Within r2SCAN, AuAgI2 (space group C2, #5) is found to have a calculated lowest direct bandgap of 2.33 eV.
Within HSE06, Au2LiPS4 (space group I222, #23) is found to have a calculated lowest direct bandgap of 2.70 eV.
Within r2SCAN, ZrCuCsTe3 (space group Cmcm, #63) is found to have a total magnetic moment per atom of 0.00 μB per atom.
ZrAs (space group Fm-3m) was studied in PBEsol, where its ξ_clean equals 104 nm, its product λ⟨ω²⟩ of EPC constant and mean square phonon frequency equals 192 meV², its superconducting gap variation over the Fermi surface equals 71 %, its defect-free London length λL equals 43 nm and its logarithmically averaged phonon energy ħω_log equals 13.2 meV.